Calculated properties

## ThPdBi (space group F-43m), element: Pd
r2SCAN, with a core hole results
mean Pd 3d5/2 BE (with core hole): 337.36 eV
site-to-site spread in Pd 3d5/2 binding energy (max − min): 0.00 eV

## H2LaPd2 (space group P6/mmm)
r2SCAN, with a core hole results
mean Pd 3d5/2 BE (with core hole): 336.32 eV
site-to-site spread in Pd 3d5/2 binding energy (max − min): 0.00 eV

## BePdPt (space group P4/mmm), element: Pd
r2SCAN, with a core hole results
mean Pd 3d5/2 BE (with core hole): 336.15 eV
site-to-site spread in Pd 3d5/2 binding energy (max − min): 1.82 eV